Formula  Symmetry  Method  Result
RbYVCl$_6$  #163  r2SCAN+U+rVV10  V$_{zz}$ at the Rb nucleus -2.73 ×10²¹ V/m²; asymmetry parameter η of the Rb EFG tensor 0.00; Rb quadrupolar coupling constant C$_Q$ (absolute value) 8.82 MHz; highest ν$_{NQR}$(Rb) 4.41 MHz; V$_{zz}$ at the Y nucleus 1.27 ×10²¹ V/m²; asymmetry parameter η of the Y EFG tensor 0.00
BaEr2CoO5  Pnma  r2SCAN+U  V$_{zz}$ at the Ba nucleus 10.4 ×10²¹ V/m²; asymmetry parameter η of the Ba EFG tensor 0.12; Ba quadrupolar coupling constant C$_Q$ (absolute value) 59.2 MHz; highest ν$_{NQR}$(Ba) 29.7 MHz; V$_{zz}$ at the Co nucleus 9.94 ×10²¹ V/m²; asymmetry parameter η of the Co EFG tensor 0.52
BaAuSbSe$_3$  #11  r2SCAN+rVV10  V$_{zz}$ at the Ba nucleus 4.26 ×10²¹ V/m²; asymmetry parameter η of the Ba EFG tensor 0.85; Ba quadrupolar coupling constant C$_Q$ (absolute value) 24.3 MHz; highest ν$_{NQR}$(Ba) 13.5 MHz; V$_{zz}$ at the Sb nucleus -6.30 ×10²¹ V/m²; asymmetry parameter η of the Sb EFG tensor 0.29
TiWGe  Pnma  r2SCAN  V$_{zz}$ at the Ti nucleus 2.54 ×10²¹ V/m²; asymmetry parameter η of the Ti EFG tensor 0.40; Ti quadrupolar coupling constant C$_Q$ (absolute value) 15.1 MHz; highest ν$_{NQR}$(Ti) 3.19 MHz; V$_{zz}$ at the W nucleus -19.3 ×10²¹ V/m²; asymmetry parameter η of the W EFG tensor 0.08